Within DFT-HSE06, Co2MnMg (R-3m, No. 166) is found to have a near-Fermi-level density of states (DOS, window half-width ≈ 0.4 eV) of 0.351 states/eV per atom, a spin polarization around the Fermi energy of -21.03 % and a largest atomic spin magnetic moment of 4.476 μB.

Within PET-OMAD-S (machine-learned potential), Sn2Zn2Rb3Cs (Pm, No. 6) is found to have a lowest zone-centre optic mode frequency (negative when imaginary) of 34.89 cm-1.

Within DFT-r2SCAN, FeGa3La4O12 (P-1, No. 2) is found to have a net spin moment of 0.2 Bohr magnetons per atom.

Within DFT-r2SCAN, PtMo3B4 (Pmmm, No. 47) (+0.5% strain applied along the [100] axis) is found to have a reflectivity R(λ = 589 nm) of 60.19 %, a RI at 589 nm of 3.163, an extinction coefficient k at 589 nm of 3.802, a RI at 193 nm of 2.132 and an extinction coefficient k at 193 nm of 2.301.

NbLaCa2O6 (P2_1/c, No. 14) (-0.5% strain applied along the [001] axis) was studied in DFT-PBEsol, where its hole effective mass mh* harmonically averaged over directions equals 3.185 m₀, its strain energy equals 0.160 meV per atom and its applied uniaxial stress (σ > 0 for tension) equals -0.630 GPa.

Within rMS-RPBEl, ZnCoIrTa (F-43m, No. 216) is found to have a near-Fermi-level density of states (DOS, window half-width ≈ 0.2 eV) of 0.301 states/eV per atom, a mean Fermi velocity ⟨vF⟩ of 4.170 10⁵ m/s, a spin polarization around the Fermi energy of 90.64 % and a largest atomic spin magnetic moment of 1.208 μB.

Within GLLB-SC, GaLiK2F6 (Fm-3m, No. 225) (under 10 GPa pressure) is found to have a calculated bandgap energy of 11.7 eV.

FeVSrP2 (I-4m2, No. 119) was studied in DFT-r2SCAN (remark: doubtful), where its cell volume per atom equals 19 Å³/atom.

CdMg3S3Se (Pmm2) was studied in PET-OMAD-S (machine-learned potential), where its lowest zone-centre optic mode frequency (negative when imaginary) equals 51.41 cm-1.

AlTeS (P21/c) was studied in DFT (LDA), where its calculated bandgap energy equals 0.0 eV.

Within LAK, Zn2Cd3MgS6 (P3m1, No. 156) (-1% (11-20) biaxial strain) is found to have a calculated bandgap energy of 2.3 eV.

Within rev-vdW-DF2, Sn2Zr2S7Se (P3m1) is found to have a calculated bandgap energy of 0.4 eV.

Ta3C4 (Immm, No. 71) was studied in DFT (LDA) (remark: doubtful: it includes the strain energy of another functional's geometry), where its ΔHf equals 0.3 eV per atom.

Within WC, NiCuRb2Cl6 (P-3m1, No. 164) is found to have a net spin moment of 0.1 Bohr magnetons per atom.

Within vdW-DF2, Ni3PtFe3Mn (Imm2, No. 44) (remark: doubtful: it includes the strain energy of another functional's geometry) is found to have a ΔHf of 0.0 eV per atom.

Ba2CuNi3P8 (P-4m2) was studied in DFT-PBEsol, where its cell volume per atom equals 17 Å³/atom.

Within PET-OMAD-S (machine-learned potential), In2ZnAg (R-3m, No. 166) (-1.2% (0001) biaxial strain) is found to have a cell volume per atom of 20 Å³/atom.

HgCdSSe (P3m1, No. 156) (-0.8% (0001) biaxial strain) was studied in Stillinger-Weber (force field), where its strain energy equals 1.172 meV per atom and its average in-plane normal stress (+ tensile, − compressive) equals -0.896 GPa.

2H-silver aluminate ([0001]–[11-20] shear strain: +6.75%) was studied in PBEsol+D3(BJ) (remark: doubtful), where its hole effective mass mh* harmonically averaged over directions equals 3.722 m₀.

GaZr2C MAX phase was studied in DFT (LDA) (remark: doubtful: it includes the strain energy of another functional's geometry), where its ΔHf equals -0.8 eV per atom.

Sc3CoPt2 (P4/mmm) (at 8 GPa) was studied in DFT (LDA) (remark: doubtful), where its net spin moment equals 0.0 Bohr magnetons per atom.

HfSn2Br8 (C2/m, No. 12) was studied in r2SCAN+rVV10 (remark: doubtful: it includes the strain energy of another functional's geometry), where its ΔHf equals -1.4 eV per atom.

NbTaCrN3 (P3m1, No. 156) was studied in WC, where its near-Fermi-level density of states (DOS, window half-width ≈ 0.2 eV) equals 0.395 states/eV per atom, its spin polarization around the Fermi energy equals -18.09 % and its largest atomic spin magnetic moment equals 2.010 μB.

Within DFT-r2SCAN, BiCuLi2S4 (I-42m, No. 121) is found to have a crystal density of 4.024 g/cm³, a ⟨dNN⟩ of 2.349 Å, a length of lattice vector a of 5.504 Å, a cell parameter along the c axis of 11.30 Å and a Bi-site bond length averaged over the 4 nearest neighbours of 2.521 Å.